According to r2SCAN, the (010) surface of Pb3SnSe4 [C2/m] (8.6 Å film) has an E_vac − E_VBM of 4.64 eV.

According to HSE06, the (10-10) surface plane of trigonal Al4GaFe7 [P-3m1] (film 7.0 angstroms in thickness) has a computed electronic band gap of 0.00 eV.

At the PBEsol level, monoclinic Ga6InPN3Sb3 [Cm] shows a mean density of states in a window of roughly ±0.4 eV centred on E_F of 0.242 states/eV per atom.

At the PBEsol level, a (101) film of Al5Cu2 (approx. thickness 8 Å, Pt instead of the outermost Cu) shows a work function φ of 4.37 eV.